DFT results

crystal, space group, case, method, resistivity at 300 K [μΩ cm]
Ag2NiAl3, #123, in the unit cell of Rh2NiAl3, DFT-r2SCAN, 5.3
WMo2, #129, -, DFT-r2SCAN, 6.0
Mo4Cu, I4/m, on the lattice of Mo4Ag, DFT-r2SCAN, 50.9
Ir2GaAl, #123, -, DFT-PBEsol, 8.7
Ta3Ru, #71, -, DFT-r2SCAN, 11.2
VMo2, #164, -, DFT-r2SCAN, 5.3
NbAuAl, #194, -, DFT-r2SCAN, 63.2
Ta2PtAl3, R-3m, -, DFT-r2SCAN, 18.5